Simulation summary

Calculations on Ba12Ga3O4 (space group Im-3) with r2SCAN+rVV10 yield an imaginary part of the interband dielectric function at 0.5 eV of 23, an imaginary part of the interband dielectric function at 0.75 eV of 31, an imaginary part of the interband dielectric function at 1 eV of 24, an imaginary part of the interband dielectric function at 1.25 eV of 18, an imaginary part of the interband dielectric function at 1.5 eV of 12 and an imaginary part of the interband dielectric function at 2 eV of 8.8.